Ni5Mn2Sb (I4/mmm) by r2SCAN meta-GGA => density of states within about 0.2 eV of the Fermi level 0.524 states/eV per atom, largest spin moment on one atom 3.696 μB
tetragonal BeCdSnO4 (P-42c) by HSE06 hybrid DFT => energy of formation -1.72 eV per atom
monoclinic C2N2O6S2 (C2/c), at p = 4.5 GPa by HISS (remark: doubtful) => hole mass (harmonic mean over directions) 5.011 m_e
Ag2Zn2AlGaSe6 (P1) by GGA-PBEsol => shear modulus (Hill average) 21.56 GPa, Young's modulus (Hill average) 57.94 GPa, Poisson's ratio (Hill average) 0.344, longitudinal speed of sound in a polycrystal 4.100 km/s, transverse speed of sound in a polycrystal 2.002 km/s
monoclinic TiMoReSe6 (Cm), fixed TiMoReS6 cell by r2SCAN+rVV10 => density of states within about 0.2 eV of the Fermi level 0.266 states/eV per atom
rhombohedral Be2BO3H (R-3c), biaxial ε_∥ = +3%, (0001) plane by HSE06 hybrid DFT (remark: doubtful) => mean electron mass 1.39 electron masses
PdZn8 (I4/mmm) by MACE-MPA-0 (machine-learned potential) => elastic constant C44 26.05 GPa, Poisson's ratio (Hill average) 0.369, longitudinal speed of sound in a polycrystal 3.742 km/s, transverse speed of sound in a polycrystal 1.704 km/s, elastic Debye temperature 234.0 K
trigonal Pb7SiC4 (P3m1), at p = 4 GPa by r2SCAN+rVV10 => lattice constant a 3.529 Å, lattice constant c 24.68 Å, density 9.522 g/cm³, mean distance to the nearest neighbour 2.158 Å, shortest distance from C to its first shell of neighbours 1.316 Å, longest distance from C to its first shell of neighbours 2.262 Å
triclinic C18H4I4N4S4 (P-1) by r2SCAN+D3(BJ) => hole mass (harmonic mean over directions) 4.039 m_e
monoclinic Pb3Hg2S2Te3 (Cm) by GGA-PBEsol (remark: doubtful: a label or description may not fit the structure that was computed) => mean distance from the Hg site to its first shell of neighbours 2.920 Å
rhombohedral ZrNbO4 (R-3m) by LAK => volume 11.1 Å³ per atom
rhombohedral Ca2RhPt3 (R-3m) by r2SCAN meta-GGA => lattice constant a 5.387 Å, lattice constant c 13.13 Å, density 11.60 g/cm³, mean distance to the nearest neighbour 2.836 Å
tetragonal U4Te3O4 (I4/mmm) by r2SCAN meta-GGA => largest spin moment on one atom 2.511 μB
triclinic ordered KSn2Se0.5S3.5 (P1), biaxial ε_∥ = +2%, (010) plane by GGA-PBEsol => mean electron mass 0.79 electron masses
Ba4Ta2O9 (P63/m), at 12 GPa by LC-ωPBE => calculated smallest direct gap 11.28 eV
C6H12O6Re2S2 (P-1) by r2SCAN+rVV10 (remark: doubtful) => mean electron mass 5.00 electron masses
orthorhombic NbIr (Pmma) by r2SCAN meta-GGA => reflectance at 589 nm 55.81 %, extinction coefficient at 589 nm 3.371, refractive index at 193 nm 1.410, extinction coefficient at 193 nm 2.856
monoclinic ordered ScGa2Al0.5In0.5O6 (C2), -2% strain applied along the [100] axis by HSE06 hybrid DFT => calculated band gap 4.47 eV
monoclinic ordered CdAlSi0.5Ge0.5O4F (C2) by r2SCAN meta-GGA => mean electron mass 0.37 electron masses
tetragonal Ba2RuZnO6 (I4/mmm), fixed Sr2RuZnO6 cell by WC => density of states within about 0.2 eV of the Fermi level 0.509 states/eV per atom, spin polarisation near the Fermi level 82.91 %, largest spin moment on one atom 0.868 μB
rhombohedral ordered Mg0.5Zn0.5NbPt2 (R-3m) by HSE06 hybrid DFT => calculated band gap 0.00 eV
rhombohedral InGa4NAs4 (R3m) by PET-MAD-S 1.6 (machine-learned potential) => shear modulus (Hill average) 41.79 GPa, Young's modulus (Hill average) 105.0 GPa, elastic constant C11 136.4 GPa, elastic constant C12 42.21 GPa, elastic constant C13 35.19 GPa, elastic constant C33 149.8 GPa
tetragonal AgCuBi (I4/mmm), +2.4% strain applied along the [100] axis by PBEsol+D3(BJ) => volume 18.7 Å³ per atom
L11 PtCu (R-3m), biaxial ε_∥ = +1.6%, (10-10) plane by DFT-LDA => volume 13.3 Å³ per atom